First-principles data

Calculations on AgAuBr$_{6}$K$_{8}$ (No. 71) with PET-OMAD-S (machine-learned potential) yield a G$_{VRH}$ of 7.44 GPa, an aggregate Young's modulus Y (VRH) of 18.89 GPa, a VRH Poisson's ratio of 0.269, a polycrystalline P-wave velocity of 2.728 km/s, a polycrystalline shear wave velocity of 1.534 km/s and a Debye temperature from elastic constants of 153.9 K.
Calculations on Bi$_{2}$ClInSe$_{4}$ (No. 12) with r2SCAN (remark: doubtful: it relaxed to a cell whose proportions differ from the given one's by over 8%) yield a G$_{VRH}$ of 15.90 GPa, an aggregate Young's modulus Y (VRH) of 39.84 GPa, a VRH Poisson's ratio of 0.253, a polycrystalline P-wave velocity of 2.699 km/s and a polycrystalline shear wave velocity of 1.552 km/s.
With PET-OMat-S (machine-learned potential), we obtain for FeGeIrMo (No. 160) a G$_{VRH}$ of 69.85 GPa, an aggregate Young's modulus Y (VRH) of 186.9 GPa, a stiffness matrix element C11 of 293.2 GPa, a stiffness matrix element C12 of 146.8 GPa, a stiffness matrix element C13 of 137.6 GPa and a stiffness matrix element C33 of 300.9 GPa.
With PBEsol, we obtain for As$_{2}$Ga$_{3}$InSb$_{2}$ (No. 160) (under 8 GPa pressure) a G$_{VRH}$ of 30.37 GPa, an aggregate Young's modulus Y (VRH) of 81.95 GPa, a stiffness matrix element C11 of 136.8 GPa, a stiffness matrix element C12 of 71.29 GPa, a stiffness matrix element C13 of 61.63 GPa and a stiffness matrix element C33 of 153.2 GPa.